Calculated properties

With HSE, we obtain for cubic ZnCuSi [F-43m, no. 216] (remark: doubtful: it includes the strain energy of another functional's geometry) an E_form of 0.13 eV per atom.
With r2SCAN+rVV10, we obtain for NaMoTl2F6 [Fm-3m] an E_form of -2.49 eV per atom.